Calculated properties

substitutional Pd at a site 4.6 Å below the Nb(110) surface by r2SCAN+rVV10 on rescaled rev-vdW-DF2 geometries (remark: the same calculation in rev-vdW-DF2 missed its lab check on pure metals) -> E$_f$(Pd_Nb) with respect to solid Pd and Nb -0.93 eV
Sn substituted for a single top-layer Ti atom at the Si/Ti-terminated (131) face of C54-structured TiSi$_2$, a < b < c setting by rev-vdW-DF2 (remark: this method missed its lab check on pure metals) -> impurity formation energy E$_{form}$ for Sn in place of Ti, relative to the elemental solids α-Sn and Ti 0.95 eV, segregation energy relative to the equivalent site 4.6 Å below the surface (negative if this site is favored) -3.14 eV
Mo_Si in TiSi(210) (Si/Ti-terminated, site depth 5.0 Å), lattice parameters b < c < a by r2SCAN+rVV10 on rescaled rev-vdW-DF2 geometries (remark: the same calculation in rev-vdW-DF2 missed its lab check on pure metals) -> E$_f$(Mo_Si) with respect to solid Mo and Si 3.00 eV
Zn-for-Ru substitution in amorphous Ru$_{50}$Zr$_{50}$, mean across local environments, one per site by RPBE on r2SCAN geometries (remark: not checked against measurements; a learned potential made the glass) -> ΔE$_{sub}$, reference: bulk Zn, bulk Ru 0.05 eV
substitutional P at a site 2.3 Å below the Ru(10-11) surface by r2SCAN+rVV10 on rescaled rev-vdW-DF2 geometries (remark: the same calculation in rev-vdW-DF2 missed its lab check on pure metals) -> substitution energy of P for Ru (P referenced to gas-phase PH$_3$ minus 3/2 H$_2$, Ru to solid Ru) 0.38 eV, segregation energy relative to the equivalent site 4.4 Å below the surface (negative if this site is favored) 0.03 eV
In_Si defect 2.3 Å beneath the Mo/Si-terminated tetragonal MoSi$_2$(110) surface by r2SCAN+rVV10 on rescaled rev-vdW-DF2 geometries (remark: the same calculation in rev-vdW-DF2 missed its lab check on pure metals) -> substitution energy of In for Si (In referenced to gas-phase InH$_3$ minus 3/2 H$_2$, Si to solid Si) 0.44 eV, segregation energy relative to the equivalent site 4.5 Å below the surface (negative if this site is favored) 0.15 eV
substitutional Mo at the Ti site 3.8 Å below the Si/Ti-terminated Ti$_5$Si$_3$(0001) surface by r2SCAN+rVV10 on rescaled rev-vdW-DF2 geometries (remark: the same calculation in rev-vdW-DF2 missed its lab check on pure metals; the slab may have a lower magnetic state) -> E$_f$(Mo_Ti) with respect to solid Mo and Ti 0.23 eV
Ir_Mo defect 4.1 Å beneath the Si-terminated (110) surface of Mo$_3$Si by RPBE on rescaled rev-vdW-DF2 geometries (remark: the same calculation in rev-vdW-DF2 missed its lab check on pure metals) -> E$_f$(Ir_Mo) with respect to solid Ir and Mo 0.69 eV
Bi on Ta's site in amorphous TaB2, mean over sites by r2SCAN meta-GGA (remark: not checked against measurements; a learned potential made the glass) -> ΔE$_{sub}$, reference: bulk Bi, bulk Ta 6.05 eV
Hf-for-Ru substitution in amorphous Ru$_{70}$Ta$_{30}$, mean across local environments, one per site by r2SCAN meta-GGA (remark: not checked against measurements; a learned potential made the glass) -> ΔE$_{sub}$, reference: bulk Hf, bulk Ru -0.09 eV
In-for-Zr substitution in amorphous Zr$_{41}$Si$_{11}$N$_{48}$, mean across local environments, one per site by r2SCAN meta-GGA (remark: not checked against measurements; a learned potential made the glass) -> ΔE$_{sub}$, reference: bulk In, bulk Zr 4.04 eV
one Rh atom replacing one Al atom 5.8 Å under the Al-terminated (100) face of RuAl by BEEF-vdW on rescaled rev-vdW-DF2 geometries (remark: the same calculation in rev-vdW-DF2 missed its lab check on pure metals) -> E$_f$(Rh_Al) with respect to solid Rh and Al 2.22 eV